Calculated properties

compound  symmetry  functional  result  measured
C₂Ti₃  P-3m1, #164  r2SCAN  D_calc 4.61 g/cm3; decomposition energy ΔEd (compound minus competing phases) 55 meV per atom; atomisation energy per atom 6.70 eV per atom; total density of states (TDOS) at EF 0.59 per eV per atom  -
defect chalcopyrite zinc gallium telluride  -  r2SCAN  D_calc 5.51 g/cm3; decomposition energy ΔEd (compound minus competing phases) -16 meV per atom; atomisation energy per atom 2.79 eV per atom  density = 5.67 g/cm³ (defect chalcopyrite, structure type marked uncertain)
Al₃Pd₂Sc₅  Cmcm, #63  r2SCAN  D_calc 4.21 g/cm3; decomposition energy ΔEd (compound minus competing phases) 131 meV per atom; atomisation energy per atom 4.45 eV per atom; total density of states (TDOS) at EF 0.65 per eV per atom  -
Hg2ZnO3  Cmc21  r2SCAN  D_calc 9.26 g/cm3; decomposition energy ΔEd (compound minus competing phases) 115 meV per atom; atomisation energy per atom 2.52 eV per atom; total density of states (TDOS) at EF 0.02 per eV per atom  -